Calculated properties

hybrid DFT (HSE06) gives substitutional silver on the tantalum site in tantalum(V) nitride (Ta3N5) in Cmcm, no. 63 (site 8f (6 N, ⟨d⟩ = 2.09 Å), chemical potentials of the pure elements) (remark: a hybrid suits this metal reservoir poorly; not checked against measurements) a formation energy with Fermi level in mid gap of 8.53 eV, a most stable charge with Fermi level in mid gap of 2 e, a formation energy with Fermi level at valence band top (charge +4) of 5.96 eV, a formation energy with Fermi level at valence band top (charge +2) of 6.26 eV, a formation energy with Fermi level at valence band top (charge -3) of 13.55 eV and a formation energy with Fermi level at valence band top (charge -4) of 15.25 eV.

hybrid DFT (HSE06) predicts that substitutional tin on the silicon site paired with a hydrogen interstitial defect in alpha-quartz silica in P3_221, no. 154 (energetically preferred configuration in each charge state) (remark: not checked against measurements) has a transition level above valence band (+1/0) of 4.13 eV, a pressure coefficient of the transition level's height above the valence band (+1/0) of 147 meV/GPa and a pressure coefficient of the transition level's depth below the conduction band (+1/0) of -42 meV/GPa.

PBEsol on HSE06 geometries predicts that substitutional platinum on the magnesium site in magnesium oxide (MgO) (charge -1, spin 1/2, about D4h symmetry, nucleus: Mg with 6 O at 1.99 to 2.12 Å, 4.23 Å from the atom with the most spin, mean of 4 alike) (remark: the isotropic part lacks core polarization) has an isotropic ²⁵Mg hyperfine coupling a of -5.41 MHz and an axial ²⁵Mg hyperfine coupling b (A∥ = a + 2b) of -0.39 MHz.

r2SCAN on HSE06 geometries gives substitutional nitrogen on the oxygen site paired with substitutional nitrogen on the oxygen site in zircon-type ZrSiO4 (charge -1, spin 1/2, about C1 symmetry, nucleus: Zr with 2 N at 2.04 to 2.26 Å and 6 O at 2.17 to 2.38 Å, 2.26 Å from the atom with the most spin) (remark: this charge is never the stable one) a quadrupole coupling eQVzz/h of ⁹¹Zr of -42.3 MHz and a net spin on the atom (in its Voronoi cell) of -0.023 electrons.

r2SCAN+rVV10 predicts that a freestanding HfO2 membrane with (011) faces and 3 cation layers, derived from the centrosymmetric Pbcn polymorph (bare slab, Miller indices for a 4.9 × 5.7 × 5.2 Å cell) (remark: not checked against measurements; it may have no barrier to the lower form; only metastable) has a mean bond length of O bound to 2 cations (at the face with the lower vacuum level) of 1.97 Å, a mean Bader charge of O bound to 2 cations (at the face with the lower vacuum level) of -1.23 e, a mean bond length of O bound to 3 cations (at the face with the lower vacuum level) of 2.10 Å and a mean Bader charge of O bound to 3 cations (at the face with the lower vacuum level) of -1.31 e.

rev-vdW-DF2 predicts that the dissociation of adsorbed CH3CH2I into adsorbed CH2CH2I and H on I-precovered Ru(0001) (4.9 I atoms per nm²) (1.02 nm² surface supercell) (remark: this method missed its lab check on clean surfaces' barriers; the clean surface's value is doubtful) has an energy of the transition state less that on the clean surface, both relative to the gas of 1.67 eV.

hybrid DFT (HSE06) gives N on O's site next to Si on Hf's site in HfZrO4 in Pc (polar orthorhombic phase, Hf and Zr in alternate (001) planes, charge +2, spin 1/2, on the O site with 2 Hf and 2 Zr at a mean 2.19 Å, about C1 symmetry, nucleus: Hf with 7 O at 2.09 to 2.24 Å, 3.5 Å from the atom with the most spin) (remark: the isotropic part lacks core polarization) a principal ¹⁷⁷Hf hyperfine value (smallest in size) of -4.22 MHz, a principal ¹⁷⁷Hf hyperfine value (middle in size) of -4.58 MHz and a principal ¹⁷⁷Hf hyperfine value (largest in size) of -5.41 MHz.

DD-PBE0 on HSE06 geometries gives a substitutional aluminum dopant paired with a substitutional gold dopant in silicon (Si) (charge 0, spin 1, about C3v symmetry, nucleus: Si with 4 Si at 2.35 to 2.36 Å, 7.73 Å from the atom with the most spin, mean of 6 alike) (remark: the ground state is unsure; the isotropic part lacks core polarization) an isotropic ²⁹Si hyperfine coupling a of -2.54 MHz and an axial ²⁹Si hyperfine coupling b (A∥ = a + 2b) of -0.98 MHz.

r2SCAN ΔSCF on r2SCAN+rVV10 geometries predicts that an N atom (bonded to N and O, and to 2 W of the surface) of intact adsorbed N2O on pristine W(110) (surface coverage 0.88 nm⁻²) (remark: not checked against measurements; at best metastable, as a reacted form is lower) has a core-level N 1s binding-energy shift (relative to N bonded to N and O in gaseous N2O, after adding the adsorbate-free surface's work function) of -7.82 eV, an initial-state part of the N 1s shift (relative to N bonded to N and O in gaseous N2O, after adding the adsorbate-free surface's work function) of -2.21 eV and a final-state (screening) part of the N 1s shift (relative to N bonded to N and O in gaseous N2O, after adding the adsorbate-free surface's work function) of -5.61 eV.

HSE06-D3(BJ)//r2SCAN+rVV10 gives the etch step *OH + *OH → *O + H2O(g) (H2O forming from OH and a neighbouring OH; once the site has reacted with 2 HF) on bare β-Ga2O3(010) (1.37 nm² cell) (remark: not checked against measurements; a better way to the gas may need less; a higher saddle may lie on the way; the initial surface may have a lower form; the saddle covers only a later part of the step; the surface is metastable, as it has a lower form) an overall barrier (largest rise from any state to a later one, desorption included) of 2.80 eV.

transition-state theory with Eckart tunneling on PBE0-D3(BJ)//ωB97X-D3(BJ) gives the gas-phase protolysis Si(CH3)(N(CH3)2)(OCH3)2 + CH3OH → Si(N(CH3)2)(OCH3)3 + CH4 (remark: the same calculation in ωB97M-V missed its lab check on rates) a log10 of the rate constant in cm³ molecule⁻¹ s⁻¹ (100 °C, high-pressure limit) of -38.2, a log10 of the rate constant in cm³ molecule⁻¹ s⁻¹ (200 °C, high-pressure limit) of -33.6, a log10 of the rate constant in cm³ molecule⁻¹ s⁻¹ (300 °C, high-pressure limit) of -30.5 and a log10 of the rate constant in cm³ molecule⁻¹ s⁻¹ (400 °C, high-pressure limit) of -28.3.

PBEsol on rescaled r2SCAN geometries predicts that a bromine interstitial defect in purple plague (AuAl2) in Fm-3m, no. 225 (P_HBr = P_H2 = 1 bar, solid solution only, compounds not considered) (remark: not checked against measurements; the lowest interstitial has a host atom off its site, which may take a high barrier to reach; in the undisturbed crystal it would dissolve less, bind to vacancies much more strongly and perhaps move faster) has a log10 of the solubility in Br atoms per host atom (100 °C) of -49.2, a log10 of the solubility in Br atoms per host atom (400 °C) of -29.1 and a log10 of the solubility in Br atoms per host atom (800 °C) of -19.7.

DFT (r2SCAN) gives substitutional tin on the carbon site in vanadium aluminum carbide (V2AlC) in P6_3/mmc, no. 194 (remark: not checked against measurements) a solution energy (against bulk Sn and diamond) of 9.04 eV.

rev-vdW-DF2//r2SCAN+rVV10 gives the ligand transfer F* + Hacac → acac* + HF, which hands acac to a top Ga atom (originally bonded to 3 N and 3 F) on GaN(0001) with F:Ga(top) = 3:4 (surface unit cell of 1.40 nm²) (remark: not checked against measurements; the polar slab has an unscreened field) an energy of the most strongly bound state found (relative to the separated reactants) of -2.66 eV.

r2SCAN ΔSCF on r2SCAN+rVV10 geometries predicts that an N atom (bonded to 2 C and Hf, and to In of the surface; one of 2 alike) of intact adsorbed Hf(NMe2)4 on bare bixbyite In2O3(111) (coverage 0.56 per nm²) (remark: not checked against measurements) has a core-level N 1s binding-energy shift (relative to N bonded to 2 C and Hf in gaseous Hf(NMe2)4) of 0.75 eV, an initial-state part of the N 1s shift (relative to N bonded to 2 C and Hf in gaseous Hf(NMe2)4) of 1.95 eV and a final-state (screening) part of the N 1s shift (relative to N bonded to 2 C and Hf in gaseous Hf(NMe2)4) of -1.20 eV.

DFT (PBEsol) gives substitutional calcium on the carbon site in 4H-silicon carbide in P6_3mc, no. 186 (4H, Ca on the C(h) site, relaxed off-center, q = +3, 1 unpaired electron) (remark: rough, as its electronic state depends on the k-points) an on-site force constant of Ca (softest direction) of 4.6 eV/Å², an on-site force constant of Ca (intermediate direction) of 13.1 eV/Å² and an on-site force constant of Ca (stiffest direction) of 20.9 eV/Å².

ωB97X-D3(BJ) gives the product complex (PC) for the ligand exchange MoO2F2(g) + TiCl4(g) → MoO2ClF(g) + TiCl3F(g) (multiplicity: singlet) an entropy at 298 K and 1 bar relative to the separated reactants of -160.2 J/(mol K), a O-Ti distance (additional bond between the two reactants) of 1.92 Å, a O-Ti Mayer bond order (additional bond between the two reactants) of 0.63 and a total Hirshfeld charge on the first reactant's atoms of 0.03 e.

r2SCAN on r2SCAN+rVV10 geometries gives a vacant O site at the 180° domain wall lying in the (100) plane of the polar o-phase (Pca2₁) of ZrO2 (reversed tetragonal distortion with in-register polar layers, q = 0, site (0.25, 0.25, 0.25) of the nonpolar parent cell, 4-coordinated O site, 51 Å² of wall per defect) (remark: not checked against measurements) a binding energy to the wall (positive if they attract) of 0.113 eV and a size of its energy difference between the two domains of 0.005 eV.

r2SCAN with semicore states gives an In atom (bonded to 6 O at 2.08 to 2.33 Å) in indium zinc oxide (amorphous, 5 In per 1 Zn) (melt-quench model no. 6, without defects) (remark: such values missed their lab check, which had only other elements; a learned potential made the glass) a quadrupole coupling C_Q of ¹¹⁵In of -204 MHz.

DFT (r2SCAN) predicts that manganese on Ru sites in the RuAl(110) / Si-terminated 3C-SiC(111) coincidence interface (lowest-energy site, one solute atom per 1.64 nm², 13:20 surface unit cell match, twist angle 16.1°, SiC strain 0.8% and -1.3%) (remark: an idealized interface, with no sites tried inside the SiC) has a shortest Mn-Al distance from the solute of 2.57 Å, a shortest Mn-Ru distance from the solute of 2.82 Å, a Bader charge of the Mn solute of 0.18 e, a Hirshfeld magnetic moment of the Mn solute of 3.43 μB and a Voronoi volume of the Mn solute of 13.7 Å³.

r2SCAN+rVV10//rev-vdW-DF2 predicts that the reaction CH3* → CH2* + H* on Si-terminated PtSi(011) (axes b < a < c) precovered with 3.8 CH3 per nm² (1.58 nm² surface supercell) (remark: not checked against measurements) has a reaction energy (each species adsorbed separately) of 0.67 eV.

DFT (r2SCAN) gives substitutional tin on the sulfur site in zincblende zinc sulfide (remark: the spin is unsure) a unpaired electrons (charge +4) of 0.0, a unpaired electrons (charge 0) of 2, a unpaired electrons (charge -1) of 1, a unpaired electrons (charge -2) of 0.0, a local moment on the Sn atom (charge 0, in its PAW sphere) of 0.57 μB and a local moment on the Sn atom (charge -1, in its PAW sphere) of 0.28 μB.

optB86b-vdW on r2SCAN geometries gives dissolved Cu in Ni2Al3 in P-3m1, no. 164 (chemical-potential range limited by precipitation of the pure elements or by vacancies forming spontaneously, without other compounds as competing phases) (remark: the same calculation in r2SCAN missed its lab check; this route is in doubt) an equilibrium activation energy of diffusion by Al vacancies, from its most stable site (Ni-rich) of 2.89 eV and an equilibrium activation energy of diffusion by Al vacancies, from its most stable site (Al-rich) of 5.90 eV.

r2SCAN on HSE06 geometries gives a substitutional magnesium dopant paired with a substitutional tin dopant in carbon (C) in Fd-3m, no. 227 (charge +2, spin 1, about C3v symmetry, nucleus: C with 4 C at 1.51 to 1.56 Å, 1.51 Å from the atom with the most spin, mean of 6 alike) (remark: probably depends on the cell's size) a net spin on the atom (in its Voronoi cell) of 0.011 electrons.